Crystal  Functional  Remark  Migration barrier of the Ti_Al–V_Al complex in the [310] direction [eV]
intergranular diffusion of Ti along the Σ5 (001) twist grain boundary of fcc Al  RPBE  the same calculation in r2SCAN missed its lab check; may depend on the cell's width  1.14